[r2SCAN] Cr3Co5 [Cmmm, No. 65]: plasma frequency = 2.94 eV, vF,rms = 2.56 ×10⁵ m/s, resistivity–mean free path product (ρλ) = 18.4 ×10⁻¹⁶ Ω m², plasma frequency along the direction where it is lowest = 2.58 eV, maximum plasma frequency = 3.28 eV, ρλ product along the best axis = 14.8 ×10⁻¹⁶ Ω m²
[r2SCAN] Sr2PtAuAl4 [Amm2, No. 38]: mean Bader basin volume V_Bader of Sr = 20.4 Å^3, mean Bader basin volume V_Bader of Pt = 39.7 Å^3, mean Bader basin volume V_Bader of Au = 37.9 Å^3, mean Bader basin volume V_Bader of Al = 15.8 Å^3
[r2SCAN] YPtGa6 [P4/mmm, No. 123] (remark: metallic, and in good metals electrons carry most of the heat): K/G = 4.21, P-wave velocity VP = 3.96 km/s, transverse sound velocity = 1.68 km/s, mean sound velocity vm = 1.90 km/s, TD = 215 K, minimal lattice thermal conductivity (k_min) = 0.59 W m⁻¹ K⁻¹
[r2SCAN] ScCu5Ga7 [Imm2, No. 44]: formation energy per atom = -0.2 eV per atom